Simulation summary

| crystal | symmetry | case | method | remark | result |
|---|---|---|---|---|---|
| amorphous HfO2 with 6.7 F per nm² | - | etch step *HfF5 + *O + HF(g) + HF(g) → *HfF5-F + *O-H + HF(g) (HF splitting its H-F bond over HfF5 and O, with a second HF as the proton's relay), at a site where one Hf atom starts bonded to F at 1.89, F at 2.06, F at 2.09, F at 2.15, F at 2.16, O at 1.96 Å, 1.19 nm² cell | RPBE//r2SCAN+rVV10 | not checked against measurements; one patch of a glass that a learned potential made; one site of one small amorphous model; the surface is metastable, as it has a lower form | co-adsorption energy of both molecules before reaction (negative if bound) -0.56 eV; reaction energy (from the separated reactants to the separated products) -0.18 eV; reaction energy (from the separated reactants to the separated products, at the best site found) -0.21 eV; reaction energy (from the separated reactants to the adsorbed products, before desorption) -0.77 eV |
| gas-phase ion-pair formation e⁻ + GeF4(SMe2) → GeF3(SMe2)⁺ + F⁻ + e⁻ | - | - | r2SCAN-D4//ωB97X-D3(BJ) | not checked against measurements | thermochemical threshold energy at 0 K 8.54 eV |
| 4H-SiC | P63mc | B on Si's site next to interstitial H, 4H polytype, charge 0, on the Si site with 4 C at 1.89 to 1.90 Å, atom: C with 1 B at 1.65 Å and 3 Si at 1.90 to 1.92 Å, 1.6 Å from the defect | HSE06 ΔSCF on r2SCAN geometries | such values missed their lab check | core-level C 1s binding-energy shift (relative to the same site in the perfect crystal) 0.16 eV; core-level C 1s binding-energy shift (relative to the mean over C's sites in the perfect crystal) 0.19 eV |
| clean W(110) | - | C atom (bonded to 2 O, and to 2 W of the surface) of intact adsorbed CO2, surface coverage 0.88 nm⁻² | PBEsol ΔSCF on r2SCAN+rVV10 geometries | its lab check passed, but had no case like this; at best metastable, as a reacted form is lower | core-level C 1s binding energy (from the Fermi level, calibrated to one measured line) 285.94 eV |
| SrHfO3 (perovskite) | - | single-domain Pnma phase at 0 K, lattice fixed at its stress-free parameters, a ≤ b ≤ c in pseudocubic notation | r2SCAN+rVV10 with PBEsol's Born charges and ε∞ | - | static permittivity along a 28.1; static permittivity along b 27.2; static permittivity along c 27.2 |
| surface reaction SiClN(C(CH3)(NCH3))(CH3)(ads) → Me-amd(ads) + SiCl(ads) on δ-Ni2Si(100) (Ni termination, b < a < c) | - | Me-amd: N,N'-dimethylacetamidinate | RPBE//rev-vdW-DF2 | not checked against measurements | reaction energy (each species adsorbed separately) 0.08 eV |
| Sc(Me-amd)Cp adsorbed on Al/Sc-terminated Al3Sc(111) | - | Me-amd: N,N'-dimethylacetamidinate | rev-vdW-DF2 | - | shortest bond from adsorbate Sc to surface Al 2.83 Å; shortest bond from adsorbate Sc to surface Sc 3.50 Å; shortest bond from adsorbate N to surface Sc 2.35 Å; longest Sc-N bond length within the adsorbate 2.31 Å; longest C-N bond length within the adsorbate 1.48 Å; longest Sc-C bond length within the adsorbate 2.65 Å |
| AlN(10-10) with all Al on-top sites singly occupied by NH2 and all N on-top sites by H | - | band of the C-H stretch of CH2 bonded to C and N (the highest in wavenumber of 3 such; one mode per cell) at the reacting site after the step N-H* + Hf(NEtMe)4 → N-Hf(NEtMe)3* + HNEtMe, cell area 0.9 nm² | rev-vdW-DF2 | the product may have lower forms | harmonic wavenumber 2945 cm-1 |
| second intermediate for Si-N bond breaking in wet etching of silicon nitride by aqueous HF2⁻ (cluster model Si(NH2)2F-NHSiH3) | - | 1 further explicit water, etchant at 1 mol/L, associative path; at this point: adduct | ωB97M-V/SMD//B3LYP-D4 | - | Si-N Wiberg bond order (bond to the leaving group) 0.77; intrinsic atomic orbital charge on the central Si 1.86 e; intrinsic atomic orbital charge on the leaving N -1.19 e |
| beta-silicon nitride | P63/m, hexagonal | point defect Pt_Si, charge +1, spin 1/2, about Cs symmetry, nucleus: Si with 4 N at 1.72 to 1.73 Å, 3.15 Å from the atom with the most spin, mean of 2 alike | PBEsol on HSE06 geometries | - | net spin on the atom (in its Voronoi cell) 0.008 electrons |
| Pt(MeCp)Me3 adsorbed on bare bixbyite In2O3(111) | - | molecular adsorption, coverage 0.56 nm⁻² | r2SCAN+rVV10 | not checked against measurements | adsorption energy (negative if bound) -1.29 eV |
| the reaction Ni(iPr-amd)2* + H* → Ni(iPr-amd)* + HiPr-amd* on Ni/Si-terminated NiSi(111) | - | HiPr-amd: N,N'-diisopropylacetamidine, iPr-amd: N,N'-diisopropylacetamidinate | RPBE//rev-vdW-DF2 | the path may rise further; the barrier may be far too high, as the path may not begin at the reactant's lowest pose; only an estimate, as no saddle converged | activation barrier from the separately adsorbed reactants 1.86 eV |
| gaseous SnI2 | - | name: tin diiodide | binary-encounter-Bethe (BEB) theory on Hartree-Fock orbitals with an ωB97M-V threshold | not checked against measurements | total electron-impact ionization cross section at 10 eV 0.382 Å²; total electron-impact ionization cross section at 12 eV 2.19 Å²; total electron-impact ionization cross section at 15 eV 5.39 Å²; total electron-impact ionization cross section at 20 eV 9.32 Å²; total electron-impact ionization cross section at 30 eV 13.3 Å²; total electron-impact ionization cross section at 50 eV 15.1 Å² |
| zinc-blende indium(III) phosphide | - | point defect F_P, charge q = 0, off-site relaxation of F, quasi-interstitial beside the vacant site | HSE06 (partly with r2SCAN force constants) + T-matrix | not checked against measurements; rough, as an atom is too loosely held to be harmonic | resonant phonon-scattering frequency 3.1 THz |
| Br in place of one Nb atom 4.1 Å below the Si-terminated NbSi2(10-12) surface | - | Br relaxes off the site | rev-vdW-DF2 | a host atom moved far off its site | height of Br above the clean surface's top atoms -3.18 Å; displacement of Br from the lattice site 1.12 Å; distance from Br to the nearest Si 2.51 Å; distance from Br to the nearest Nb 2.71 Å; Bader charge of Br -0.58 e; largest displacement of a host atom 1.31 Å |
| amorphous Ta2O5 surface bearing 4.7 OH groups per nm² | - | reaction Hf(NMe2)4 → HfC8H24N4(H2)* (in which the surface's O-H bond parts, with what it took from the surface in brackets; Hf(NMe2)4 = tetrakis(dimethylamido)hafnium), 1.27 nm² supercell | HSE06-D3(BJ)//r2SCAN+rVV10 | not checked against measurements; one patch of a glass that a learned potential made; the slab has a lower form | reaction energy (from the separated reactants to the adsorbed products) -3.31 eV |
| water-solvated [Ce(OH)4(H2O)2] complex | - | singlet with a distorted octahedral ligand arrangement | B3LYP-D4/C-PCM with no outer waters | - | bond length from Ce to hydroxide 2.182 Å; shortest bond length from Ce to water 2.611 Å; longest bond length from Ce to water 2.617 Å |
| amorphous phase of In-Ga-Zn-O with 1:4:1 cation stoichiometry | - | O atom (bonded to 2 Ga and 1 Zn; 3.04 Å from the defect) at an O vacancy holding two H (charge 0; as two H on metals; the missing O was bonded to 3 Ga; nearest metals Ga at 1.8 Å, Ga at 2.0 Å, Ga at 2.4 Å, Ga at 2.8 Å and Zn at 3.2 Å) | LAK on r2SCAN geometries | such values missed their lab check; a learned potential made the glass | quadrupole coupling C_Q of ¹⁷O 4.81 MHz |
| Ir(111)-(2×2)-O (θ = 1/4, fcc sites) | - | N atom (bonded to 2 C and Si) of intact adsorbed SiMe3(NMe2), surface coverage 0.98 nm⁻² | r2SCAN+rVV10 | at best metastable, as a reacted form is lower | shortest bond length N-C 1.38 Å; longest bond length N-C 1.46 Å; bond length N-Si 1.78 Å; height above the adsorbate-free surface's top heavy atom 2.5 Å |
| wurtzite Al0.67Sc0.33N alloyed with Mg at 8.33% of the metal sites and O at 8.33% of the non-metal sites | - | fully relaxed Al28Sc16Mg4N44O4 supercell, one special quasi-random structure | LDA | the same calculation in r2SCAN+rVV10 missed its lab check | electromechanical coupling kt² 33.2 % |
| bare Cu2O(111) | - | ordered monolayer of the alcohol C18H38O (R-OH → RO* + H*, R = octadecyl, H* on a surface anion), 3.23 molecules per nm², 1 per cell | rev-vdW-DF2 | this kind of calculation missed its lab check; such changes were mostly too negative; a non-stoichiometric surface may be more stable; protons moved, so the layer isn't quite the equation's product; includes a rearrangement of the surface | change in work function on coating (the step in the vacuum level, with no band bending) -1.91 eV |
| oxygen interstitial defect in amorphous In-Ga-Zn oxide of metal composition In:Ga:Zn = 1:3:6 | - | charge -1, with O bonded to Ga at 1.96 Å, Zn at 2.00 Å, Ga at 2.13 Å | r2SCAN | a learned potential made the glass; a lower form of another sort isn't counted; the holes would rather be in the valence band | Bader charge of that O -1.00 e |
| loss of one H atom from adsorbed CHCHCO to the Rh(111) surface, leaving CCHCO* and H* | - | - | optB88-vdW//rev-vdW-DF2 | the same calculation in rev-vdW-DF2 missed its lab check | activation barrier from the adsorbed reactant 0.58 eV |
| Ga in place of one Mo atom 4.6 Å below the Si-terminated hexagonal MoSi2(10-11) surface | - | - | RPBE on rescaled rev-vdW-DF2 geometries | the same calculation in rev-vdW-DF2 missed its lab check on pure metals | substitution energy (Ga taken from gaseous GaH3 minus 3/2 H2, Mo returned to solid Mo) 2.68 eV |
| amorphous phase of In-Ga-Zn-O with 4:2:3 cation stoichiometry | - | O atom (bonded to 2 In and 2 Zn at 2.03 to 2.15 Å), defect-free, melt-quenched sample 6 | LAK on r2SCAN geometries | such values missed their lab check; a learned potential made the glass | quadrupole coupling C_Q of ¹⁷O 2.78 MHz |
| niobium mononitride | P-6m2, hexagonal | interstitial Al (Al_i) diffusion | optB86b-vdW on r2SCAN geometries | not checked against measurements | migration barrier (within the (001) plane) 2.97 eV; upper bound on the migration barrier (in all three dimensions) 3.88 eV; solution energy at the highest saddle (against bulk Al) 10.59 eV |
| nickel monoaluminide | Pm-3m, cubic | freestanding 1.29-nm-thick (100)-oriented thin film, 9-atomic-layer slab, Al termination on both surfaces, ordered O overlayer adsorbed on the upper one at a coverage of 6.1 atoms/nm² | PBEsol on rescaled r2SCAN geometries | this method missed its lab check on elements' work functions | work function (mean of the top and bottom faces) 4.70 eV |
| elementary step CH3NH* → CH2NH* + H* on the Al-terminated (110) surface of γ-TiAl | - | - | rev-vdW-DF2 | this method missed its lab check | activation barrier from the adsorbed reactant 1.40 eV |
| Si3Ge (P-4m2) doped to a level of 7.5×10²⁰/cm³ by replacing 6.25% of its Ge with P | - | ordered alloy, periodically repeated neutral dopants, lattice constants fixed at the undoped r2SCAN values, no SOC | r2SCAN | the same calculation in HSE06 missed its lab check | optical effective mass (undoped host with as many electrons in rigid bands) 0.444 m_e; unscreened plasma energy (undoped host with as many electrons in rigid bands) 1.53 eV |
| gas-phase dissociative electron attachment e⁻ + Co(MeCp)(CO) → Co(CO)⁻ + MeCp | - | - | PBE0-D3(BJ)//ωB97X-D3(BJ) | not checked against measurements | thermochemical threshold energy at 0 K 2.96 eV |
| the aqueous cleavage of the Si-N bond of SiF3-N(SiH3)2 (a cluster model of silicon nitride) by water (helped by NH3) | - | 3 further explicit waters, etchant at 1 mol/L, an alternative to the lowest path found, associative path | ωB97M-V/SMD//B3LYP-D4 | this method missed its lab check; ωB97M-V's Si-N barriers are far below those from measured etch rates | Gibbs energy barrier at 25 °C (largest rise from the reactants or any minimum reached first) 58.1 kJ/mol |
| aqueous oxidation of the Si-H bond of Si(AsH2)(SiH3)(OH)-H (a cluster model of silicon with arsenic) by peracetic acid | - | 3 additional explicit water molecules, 1 M etchant, single-step oxidation | LC-ωPBE-D3(BJ)/SMD//B3LYP-D4 | this method missed its lab check | Gibbs energy barrier at 25 °C (largest rise from the reactants or any minimum reached first) 131.5 kJ/mol; log10 of the Eyring rate per bond in s⁻¹ (25 °C, 1 mol/L of etchant) -10.2 |